ScPd2In7 [I4/mmm] / SevenNet-0 (machine-learned potential) / formation energy: -0.4 eV atom⁻¹
In2Al2AsSb3 [P3m1] / HSE06 hybrid DFT (remark: doubtful: it includes the strain energy of another functional's geometry) / formation energy: -0.3 eV atom⁻¹
Zr2Ta2MoC5 [Imm2] / HSE06 hybrid DFT (remark: doubtful: it includes the strain energy of another functional's geometry) / formation energy: -0.7 eV atom⁻¹
Nb10C7 [C2/m] / HSE06 hybrid DFT (remark: doubtful: it includes the strain energy of another functional's geometry) / formation energy: -0.7 eV atom⁻¹
GaAl7P7As [Cm] / DFT (PBEsol) / formation energy: -0.5 eV atom⁻¹
W2Si [Fddd] / r2SCAN+SOC (remark: doubtful: it includes the strain energy of another functional's geometry) / formation energy: -0.1 eV atom⁻¹
Hf4ZrSe8Te2 [Cm] / rVV10 / formation energy: -1.2 eV atom⁻¹
Al2GeSe [I-42d] / r2SCAN+rVV10 (remark: doubtful: it includes the strain energy of another functional's geometry) / formation energy: -0.4 eV atom⁻¹